{"compound": "tetragonal In5Ga3Te8", "space_group": "I4/mmm", "system": "neutral missing In atom (site 1 of 2), 32-atom supercell, referenced to the pure elements", "method": "GGA-PBEsol", "formation energy E_f [eV]": 0.56}
{"compound": "rhombohedral Zr2IrCo3", "space_group": "R-3m", "system": "neutral missing Ir atom, 24-atom supercell, referenced to the pure elements", "method": "GGA-PBEsol", "formation energy E_f [eV]": 3.56}